Computed values

When a single Pd adatom on monolayer h-BN is calculated with rev-vdW-DF2 (remark: the same calculation in r2SCAN+rVV10 missed its lab check on metal adatoms), the adatom adsorption energy E_ads (gas-phase atom as zero, negative if bound) is -1.129 eV.
We ran RPBE on an isolated Ta adatom on Co(0001) under 3% biaxial tensile strain (remark: the same calculation in r2SCAN+rVV10 missed its lab check on metal adatoms) and found that its adatom adsorption energy E_ads (gas-phase atom as zero, negative if bound) is -6.068 eV.
When a single Nb adatom on the Rh(111) surface is calculated with GGA-PBEsol (remark: the same calculation in r2SCAN+rVV10 missed its lab check on metal adatoms), the adatom adsorption energy E_ads (gas-phase atom as zero, negative if bound) is -7.668 eV.
When a lone W adatom on an Ag-doped W(110) surface (1/4 of top-layer sites substituted) is calculated with RPBE (remark: the same calculation in r2SCAN+rVV10 missed its lab check on metal adatoms; the added element's arrangement is assumed), the adatom adsorption energy E_ads (gas-phase atom as zero, negative if bound) is -6.483 eV.
When a single Ni adatom on the Zr(0001) surface is calculated with GGA-PBEsol (remark: the same calculation in r2SCAN+rVV10 missed its lab check on metal adatoms; the adatom is metastable, as it's lower once it enters or rearranges the surface), the adatom adsorption energy E_ads (gas-phase atom as zero, negative if bound) is -5.498 eV.
When In (isolated adatom) on TaN (cubic phase, bare (100) surface, distorted) is calculated with RPBE (remark: the same calculation in r2SCAN+rVV10 missed its lab check on metal adatoms; a soft, vacancy-free slab, unlike the real crystal), the adatom adsorption energy E_ads (gas-phase atom as zero, negative if bound) is -1.633 eV.
We ran rev-vdW-DF2 on In (isolated adatom) on ZrO2 (monoclinic, bare (-111) face) (remark: the same calculation in r2SCAN+rVV10 missed its lab check on metal adatoms) and found that its adatom adsorption energy E_ads (gas-phase atom as zero, negative if bound) is -1.381 eV.
We ran GGA-PBEsol on one W atom coadsorbed with 0.25 monolayer of O on Ru(0001) (remark: the same calculation in r2SCAN+rVV10 missed its lab check on metal adatoms; the adatom is metastable, as it's lower once it enters or rearranges the surface; the added element's arrangement is assumed) and found that its adatom adsorption energy E_ads (gas-phase atom as zero, negative if bound) is -8.240 eV.
We ran RPBE on a single Au adatom on the Al(100) surface (remark: the same calculation in r2SCAN+rVV10 missed its lab check on metal adatoms) and found that its adatom adsorption energy E_ads (gas-phase atom as zero, negative if bound) is -3.371 eV.
We ran GGA-PBEsol on a single Os adatom on the Au(111) surface (remark: the same calculation in r2SCAN+rVV10 missed its lab check on metal adatoms) and found that its adatom adsorption energy E_ads (gas-phase atom as zero, negative if bound) is -4.051 eV.
We ran RPBE on a single Zr adatom on bare CoSi2(111), ending in a Si-Co-Si trilayer (remark: the same calculation in r2SCAN+rVV10 missed its lab check on metal adatoms) and found that its adatom adsorption energy E_ads (gas-phase atom as zero, negative if bound) is -6.883 eV.
When a single magnesium adatom on a bare GaN(10-10) surface is calculated with GGA-PBEsol (remark: the same calculation in r2SCAN+rVV10 missed its lab check on metal adatoms; the adatom is metastable, as it's lower once it enters or rearranges the surface), the adatom adsorption energy E_ads (gas-phase atom as zero, negative if bound) is -1.656 eV.
We ran RPBE on a single H adatom on the Os(0001) surface (remark: not checked against measurements) and found that its adatom adsorption energy E_ads (gas-phase atom as zero, negative if bound) is -2.695 eV.
We ran GGA-PBEsol on a single Ta adatom on the Pd(100) surface (remark: the same calculation in r2SCAN+rVV10 missed its lab check on metal adatoms; the adatom is metastable, as it's lower once it enters or rearranges the surface) and found that its adatom adsorption energy E_ads (gas-phase atom as zero, negative if bound) is -9.374 eV.
We ran RPBE on a single sulfur adatom on a bare TiC(100) surface (remark: not checked against measurements) and found that its adatom adsorption energy E_ads (gas-phase atom as zero, negative if bound) is -3.783 eV.
We ran HSE06+D3(BJ)//r2SCAN+rVV10 on an isolated Pd adatom on siloxane-terminated α-quartz SiO2(0001) (remark: the same calculation in r2SCAN+rVV10 missed its lab check on metal adatoms; D3's coefficients switch near this geometry) and found that its adatom adsorption energy E_ads (gas-phase atom as zero, negative if bound) is -0.405 eV.